With r2SCAN meta-GGA, we obtain for BeO (I4/m) a static dielectric constant of 6.1. As measured, BeO (P63mc) has a static permittivity of 6.5 (298 K).

With DFT-LDA, we obtain for Tl₅CuY (#123) (remark: doubtful: it includes the strain energy of another functional's geometry) an E_f of -0.10 eV atom⁻¹.